| Formula | Space group | Theory | Remark | E$_{mix}$ (ref. LaAg$_4$In and LaAu$_4$In, both F-43m) [meV per atom] |
|---|---|---|---|---|
| LaAg$_3$AuIn | R3m | DFT (LDA) | doubtful: it includes the strain energy of another functional's geometry | -20.66 |